- monoclinic HfO2 [P21/c], S on O's site next to a vacancy of O, charge -1, spin 1/2, on the O site with 3 Hf at a mean 2.08 Å and the O site with 3 Hf at a mean 2.08 Å, about C1 symmetry, nucleus: Hf with 6 O at 2.04 to 2.31 Å and 1 S at 2.40 Å, 4.46 Å from the atom with the most spin: PBEsol on HSE06 geometries (remark: this charge is never the stable one) site spin magnetisation (Voronoi-cell integration) 0.019 electrons